Calculated properties

- MgZn₂SnSe₄ (space group I4̄2m, no. 121): HSE06 heat of formation -0.7 eV/atom
- BaAu₂GaAl (space group I4̄m2, no. 119): SOGGA11 density of states within about 0.4 eV of the Fermi energy 0.520 states/eV per atom